Calculated properties

When O_i near the interfaces of the HfO2/SiO2/Si(001) stack (0.9 Å into the amorphous HfO2 from interface 2, the first interface of SiO2 with HfO2, bonded to 1 Hf + 1 O + 1 Si at charge 0, bonded to 1 Hf + 2 Si at charge -2) is calculated with HISS (remark: one site in one model; shallow levels aren't counted; includes a wider rearrangement of the stack; the defect moves or rebonds away from this site; its depth differs with its charge), the stable charge state throughout the Si band gap is -2 e.

When In2O3 (Ia-3) with Ti on 1.56% of the In sites (4.8×10²⁰ cm⁻³) (periodic array of neutral dopants, site beside 6 O, at the undoped r2SCAN lattice, site symmetry 2, no spin-orbit coupling) is calculated with LAK on r2SCAN geometries (remark: not checked against measurements; another form is close in energy, and other methods may prefer it), the free electrons per dopant is 1.

When F on N's site with added H near the interface of Si3N4 on the polar faces of GaN (Si3N4/GaN interface 1, gallium-polar (0001) orientation of the GaN, 1.2 Å into the GaN) is calculated with r2SCAN (remark: one site in one model; includes a wider rearrangement of the stack; its rebonding leaves an atom further out short of a bond; not checked against measurements), the binding energy with respect to atomic H (positive = exothermic binding), q = 0 → 0 is 0.79 eV.

We ran LDA + Kubo-Greenwood on PBEsol geometries on anti-site disordering in CoSi (space group #198) (long-range order 0.90, with 1 for full order and 0 for random, initialized ferromagnetically, frozen ions, averaged over directions, 1/ρ = 1/ρ↑ + 1/ρ↓) (remark: not checked against measurements; spin mixing could raise it; unreliable and perhaps mostly an artifact, as the method gives even the perfect crystal a sizable resistivity; the host has few or slow carriers, so it may be off severalfold) and found that its ρ_res is 331 μΩ cm.